amorphous In-Zn oxide (In:Zn = 2:1), In atom (bonded to 6 O at 2.08 to 2.40 Å), defect-free, quenched sample 3 by r2SCAN meta-GGA (remark: such values missed their lab check, which had only other elements; a learned potential made the glass) -> quadrupole coupling C_Q of ¹¹⁵In -139 MHz, field-gradient asymmetry η 0.34
amorphous In-Ga oxide (In:Ga = 2:1), In atom (bonded to 6 O; 3.71 Å from the defect) at an O vacancy holding one H (charge -1; as H on metal; the missing O was bonded to 2 In and 2 Ga; nearest metals In at 1.6 Å, In at 2.0 Å, Ga at 2.2 Å, Ga at 3.0 Å and Ga at 3.3 Å) by r2SCAN meta-GGA (remark: such values missed their lab check, which had only other elements; a learned potential made the glass; it may ionize in a larger cell; metals trap two of the electrons, and in HSE06 such forms are almost never as stable as charge +1; includes a lasting rearrangement of the glass) -> quadrupole coupling C_Q of ¹¹⁵In 128 MHz, field-gradient asymmetry η 0.81
amorphous In-Ga-Zn oxide (In:Ga:Zn = 10:1:1), In atom (bonded to 6 O; 3.54 Å from the defect) at an O vacancy (charge 0; the missing O was bonded to 2 In, 1 Ga and 1 Zn; nearest metals In at 1.4 Å, Ga at 1.7 Å, In at 2.5 Å, Zn at 2.6 Å and In at 3.5 Å) by HSE06 on r²SCAN geometries (remark: such values missed their lab check, which had only other elements; a learned potential made the glass) -> quadrupole coupling C_Q of ¹¹⁵In -158 MHz
amorphous oxide of In and Zn in the atomic ratio 5:1, In atom (bonded to 6 O; 3.89 Å from the defect) at an O vacancy holding two H (charge 0; as two H on metals; the missing O was bonded to 2 In and 1 Zn; nearest metals Zn at 2.0 Å, In at 2.2 Å, In at 2.5 Å, Zn at 2.7 Å and In at 3.5 Å) by HSE06 on r²SCAN geometries (remark: such values missed their lab check, which had only other elements; a learned potential made the glass; includes a lasting rearrangement of the glass) -> quadrupole coupling C_Q of ¹¹⁵In -203 MHz